First-principles data

compound  space group  theory  mean distance from Si to its 5 nearest neighbours [Å]  mean distance from Ge to its 5 nearest neighbours [Å]
HfZrSiGeO8  Pm, No. 6  DFT-PBE  1.772  1.844